First-principles data

With RPBE//r²SCAN+rVV10, we obtain for the etch step (*O)2SiF2 + SF4(g) → (*O)SiF3 + *OSF3 (SF4 breaking the Si-O back bond) on α-quartz SiO2(0001) with 9.7 geminal silanols per nm² (1.44 nm² cell) (remark: not checked against measurements) a pre-reaction adsorption energy (negative = favorable) of -0.09 eV, a product energy minus the sum of the isolated reactant energies of 2.80 eV and an energy change on forming the product from the separated reactants at the most favourable site identified of 2.80 eV.
Calculations on wurtzite GaN with O on 6.25% of the anion sites and compensating vacancies on 2.08% of the cation sites (stress-free, Ga47N45O3 cell) with r²SCAN+rVV10 yield a mean Z*_⊥(Ga), perpendicular to c of 2.64 e, a mean Z*_zz of Ga (z ∥ c) of 2.76 e, a mean Z*_⊥(N), perpendicular to c of -2.61 e, a mean Z*_zz of N (z ∥ c) of -2.70 e, a mean Z*_⊥(O), perpendicular to c of -2.15 e and a mean Z*_zz of O (z ∥ c) of -2.80 e.
Calculations on SiF3–OSi(OSiH3)3 + H3O⁺(aq) (Si–O acid hydrolysis, SiO2 cluster model) (explicit solvation by 3 further H2O, 1 mol dm⁻³ etchant, by an associative mechanism) with ωB97M-V/C-PCM//B3LYP-D4 (remark: this method missed its lab check; in ωB97M-V/SMD it lies below a neighboring minimum, so is no barrier from that side; probably too high, as the hydronium must stay beside the bond) yield a Gibbs energy ΔG of transition state 2 (transfer of hydrogen) relative to the infinitely separated reactants at 25 °C of 80.5 kJ/mol.
With transition-state theory on optB88-vdW//r²SCAN+rVV10, we obtain for the reaction [C5H14NSi]* + Mo(NMe2)4 → NMe2* + [C5H14NSi]Mo(NMe2)3* (Mo(NMe2)4 = tetrakis(dimethylamido)molybdenum) at a full inhibitor layer of (dimethylamino)trimethylsilane (bound by SiMe3(NMe2) → SiC5H14N* + ½ H2; 2.0 per nm²) on pristine Mo(110) (in-plane cell area 1.54 nm², pressure of the gas 10 Pa) (remark: not checked against measurements; an unconfirmed saddle; the product can fall back, so it assumes a further step that takes 1 s; with estimated vibrations) a log₁₀ of the net reaction rate per surface site (s⁻¹) at 150 °C, side reactions ignored of -20.5, a log₁₀ of the net reaction rate per surface site (s⁻¹) at 250 °C, side reactions ignored of -19.8 and a log₁₀ of the net reaction rate per surface site (s⁻¹) at 350 °C, side reactions ignored of -19.3.
With DD-PBE0 on r²SCAN geometries, we obtain for a single Al interstitial in bond-switching amorphous SiO2 of ordinary density (lowest-energy site per supercell, averaged over supercells) (remark: not checked against measurements; the glass is a bond-switching model) a trap level E_t − E_v (3+/+) of 4.49 eV and a trap level E_t − E_v (+/0) of 6.68 eV.
With optB88-vdW//r²SCAN+rVV10, we obtain for the reaction [C4H9S]* + Hf(OtBu)4 → OtBu* + [C4H9S]Hf(OtBu)3 (Hf(OtBu)4 = tetrakis(tert-butoxo)hafnium) at a full inhibitor layer of butanethiol (bound by BuSH + OH* → C4H9S* + H2O; 3.3 per nm²), less one molecule per cell, on amorphous HfO2 surface bearing 6.7 OH groups per nm² (lateral cell area: 1.19 nm²) (remark: not checked against measurements; in the adsorbed product the ligand only bridges to the surface; one patch of a glass that a learned potential made) an energy change of reaction from isolated reactants to adsorbed products of -0.44 eV.
Calculations on a Si atom (in SiH; bonded to H, and to 3 Ru of the surface) of the adsorbed product of the step SiH3* → SiH2* + H* (earlier: SiH4 dissociates at its bond to H) on bare Ru(0001) surface (coverage 0.99 × 10¹⁴ cm⁻²) with RPBE ΔSCF on r²SCAN+rVV10 geometries (remark: not checked against measurements; the product may have lower forms) yield a ΔE_B(Si 2p3/2) relative to Si bound to 4 H in SiH4(g), with the adsorbate-free work function φ added to the Fermi-referenced E_B of -3.33 eV.
Calculations on one Ne atom in a-Si2N2O (TS geometry, bottleneck site of one supercell, within a ring formed by 7 Si, 6 N and 1 O atoms, centred 1.86 Å from the closest atom of the undistorted network, shortest contact Ne···O = 2.14 Å) with r²SCAN+rVV10 (remark: a learned potential made the glass) yield a net atomic charge on Ne (Bader) of -0.06 e, a largest atomic displacement u_max (glass atoms only) of 0.34 Å and an E_strain (glass) of 0.50 eV.
Calculations on an O atom (bonded to 2 In and 1 Zn at 1.91 to 2.08 Å) in amorphous InGaZnO4 (defect-free, quenched sample 3) with HSE06 on r²SCAN geometries (remark: such values missed their lab check; a learned potential made the glass) yield a ¹⁷O C_Q of 6.13 MHz.
With HSE06 on r²SCAN geometries, we obtain for a Zn atom (bonded to 4 O; 3.65 Å from the defect) at interstitial H (charge +1; as a hydroxyl; nearest metals Zn at 2.4 Å, Zn at 2.6 Å, Zn at 2.9 Å, In at 2.9 Å and In at 3.4 Å) in non-crystalline In–Ga–Zn oxide with [In]:[Ga]:[Zn] = 1:1:2 (remark: such values missed their lab check; a learned potential made the glass) a QCC C_Q for Zn-67 of 17.8 MHz.
Calculations on the reaction [CHO2]* + HfCl4 → Cl* + [CHO2]HfCl3* at a full inhibitor layer of HCOOH (bound by HCOOH → CHO2* + ½ H2; 7.4 per nm²) on pristine W(110) (in-plane cell area 1.48 nm², pressure of the gas 10 Pa) with transition-state theory on rev-vdW-DF2//r²SCAN+rVV10 (remark: not checked against measurements; from a constrained structure, not a true saddle; the product can fall back, so it assumes a further step that takes 1 s; with estimated vibrations) yield a log₁₀ of the net reaction rate per surface site (s⁻¹) at 150 °C, side reactions ignored of -23.1, a log₁₀ of the net reaction rate per surface site (s⁻¹) at 250 °C, side reactions ignored of -19.7 and a log₁₀ of the net reaction rate per surface site (s⁻¹) at 350 °C, side reactions ignored of -18.7.
With PBEsol ΔSCF on r²SCAN+rVV10 geometries, we obtain for an Al atom (bonded to F and 2 C, and to 2 Cu of the surface) of intact adsorbed AlMe2F on bare Cu(111) (coverage 1.14 per nm²) (remark: not checked against measurements) a core-level Al 2p3/2 binding-energy shift (relative to Al bonded to F and 2 C in gaseous AlMe2F, after adding the adsorbate-free surface's work function) of -2.98 eV.
Calculations on the bond-breaking step that turns adsorbed CH3CH(CH3)NCH2 into adsorbed CH3CH(CH3)NCH plus hydrogen adatom on Al/Ni-terminated NiAl(110) with rev-vdW-DF2 (remark: this method missed its lab check) yield a transition-state energy relative to the adsorbed reactant of 0.39 eV and an E_a,app (from the gas-phase reactant) of -0.84 eV.
With PBEsol ΔSCF on r²SCAN+rVV10 geometries, we obtain for an F atom (bonded to B; accepting an H bond from O; one of 3 alike) of intact adsorbed BF3 on amorphous Al2O3 bearing 7.2 OH groups per square nanometer (coverage 0.90 × 10¹⁴ cm⁻²) (remark: not checked against measurements; one small patch, and a learned potential made the glass; the surface is metastable, as it has a lower form; a bond of the surface opens) a F 1s core-level shift with respect to B-bound F in gaseous BF3 of -3.51 eV.
Calculations on a freestanding (0001)-oriented film of wurtzite GaN (P63mc, 2 cation layers thick) (2×2 supercell, 3 OH⁻ adsorbed on the positive surface and as many H⁺ on the negative surface per 35 Å² cell) with PBEsol on r²SCAN+rVV10 geometries (remark: not checked against measurements; sensitive to the arrangement of H) yield a vacuum level step across the film (positive-polarization side minus negative-polarization side) of 2.29 eV.
With HSE06-D3//r²SCAN+rVV10, we obtain for dicobalt hexacarbonyl tert-butylacetylene adsorbed on 4H-SiC(0001), with one OH on each top Si atom (molecularly adsorbed at 0.56 per nm²) (remark: not checked against measurements; an idealized termination) an adsorption energy (negative if bound) of -0.85 eV.